| Compound | Space group | Functional | Density of states within about 0.2 eV of the Fermi level [states/eV per atom] |
|---|---|---|---|
| ordered Sn0.5Si0.5As | I-42d, No. 122 | mBEEF | 0.116 |